When the etch step (*O)2Si(OH)2 + HF(g) + H2O(g) → (*O)2SiF(OH) + H2O(g) + H2O(g) (HF replacing OH, with H2O as the proton's relay) on amorphous SiO2 with 4.1 OH per nm² (at a site where one Si atom starts bonded to O at 1.60, O at 1.63, O at 1.64, O at 1.64 Å, 1.45 nm² cell) is calculated with HSE06-D3(BJ)//r2SCAN+rVV10 (remark: r2SCAN+rVV10 missed its lab check on barriers; one patch of a glass that a learned potential made; one site of one small amorphous model; the surface is metastable, as it has a lower form), the activation barrier (from the adsorbed state) is 0.77 eV, the transition-state energy (relative to the separated reactants) is -0.59 eV, the reverse barrier (from the adsorbed products) is 0.35 eV and the overall barrier (largest rise from any state to a later one, desorption included) is 1.24 eV. When the etch step (*Si)2(*SiH)Si(OH) + HF(g) → (*Si)2SiF(OH) + *SiH2 (HF breaking the Si-Si dimer bond) on half-OH, half-H terminated Si(100)-(2×1) surface (one of each per dimer, every OH on the same side of the row) (lateral cell area of 1.18 nm²) is calculated with ωB97M-V//r2SCAN+rVV10 (remark: r2SCAN+rVV10 missed its lab check on barriers; a higher saddle may lie on the way; a lower path may exist), the activation barrier (from the adsorbed state) is 2.02 eV, the transition-state energy (relative to the separated reactants) is 1.36 eV and the reverse barrier is 2.94 eV.